Simulation summary

Task: estimate the PBEsol result for MgCdPbZnSe4 in #82 (uniaxially strained by +1% along [110]) (remark: without LO-TO splitting).
Answer: maximum zone-center phonon frequency (no LO-TO splitting) 265 cm-1

Q: What does PET-OMat-S (machine-learned potential) give for SnGe in #12 (pressurized to 4 GPa) (remark: without LO-TO splitting)?
A: The maximum zone-center phonon frequency (no LO-TO splitting) is 277 cm-1.

Q: What does r²SCAN give for RbClF in #139 (remark: without LO-TO splitting)?
A: The maximum zone-center phonon frequency (no LO-TO splitting) is 425 cm-1.

Q: What does rVV10 give for C2H2O4 in #14 (pressurized to 3 GPa) (remark: without LO-TO splitting)?
A: The maximum zone-center phonon frequency (no LO-TO splitting) is 2722 cm-1.

Q: What does PBEsol give for BaCaGe2O6 in Fm-3m (on the lattice of BaSrGe2O6) (remark: without LO-TO splitting)?
A: The maximum zone-center phonon frequency (no LO-TO splitting) is 731 cm-1.

Task: estimate the PBEsol result for Au2SiSe3 in #9 (remark: without LO-TO splitting).
Answer: maximum zone-center phonon frequency (no LO-TO splitting) 432 cm-1

Q: What does PBEsol give for Mn2OsSn in #216 (remark: doubtful; without LO-TO splitting)?
A: The maximum zone-center phonon frequency (no LO-TO splitting) is 239 cm-1.

Q: What does r²SCAN give for NbW in #227 (remark: without LO-TO splitting)?
A: The maximum zone-center phonon frequency (no LO-TO splitting) is 252 cm-1.

Task: estimate the PBEsol result for VW2CN2 in #5 (pressurized to 10 GPa) (remark: without LO-TO splitting).
Answer: maximum zone-center phonon frequency (no LO-TO splitting) 760 cm-1

Task: estimate the PBEsol result for Zr3ScCd4 in #107 (lattice fixed to that of Zr3ScAu4) (remark: without LO-TO splitting).
Answer: maximum zone-center phonon frequency (no LO-TO splitting) 245 cm-1

Q: What does HSE06 give for LiTi2C in #160 (remark: without LO-TO splitting)?
A: The maximum zone-center phonon frequency (no LO-TO splitting) is 658 cm-1.

Task: estimate the rVV10 result for B2Cl3I3 in #174 (pressurized to 1.5 GPa) (remark: without LO-TO splitting).
Answer: maximum zone-center phonon frequency (no LO-TO splitting) 879 cm-1